DFT results

Compound; Symmetry; System; Functional; Result
Ga2Pt2Ba; I4/mmm; neutral Pt on the Ga site, supercell size: 25 atoms; PBEsol; density of states within about 0.4 eV of the Fermi level 0.526 states/eV per atom
Ba4As2ClI; P2/m; neutral interstitial As, 32-site supercell, all Δμ = 0 relative to the elemental phases; r2SCAN; formation energy 0.95 eV
WV2; P-3m1; (10-10) surface, 3.7 Å thin film; HSEsol; theoretical band gap 0.00 eV
AlAg2Y3; P-3m1; -; PBEsol; volume 23.1 Å³ per atom
SnTa8; I4/mmm; (110) surface, 20.8 Å thin film; r2SCAN; work function 4.93 eV
Cd3Mg3S2Se4; Cm; Se-site Bi (site 2 of 4), on 1 of 12 sublattice sites; HSE06; "theoretical widest gap near the Fermi level 1.053 eV; theoretical gap between filled and empty levels 0.000 eV"
L12 Ir3Ti; Pm-3m; Ti-site Nb, on 1 of 8 sublattice sites; LDA; density of states within about 0.4 eV of the Fermi level 0.685 states/eV per atom
AlNaP2Se6; C2; atomically thin sheet, 2-layer-thick film; r²SCAN+rVV10; ionization potential 6.35 eV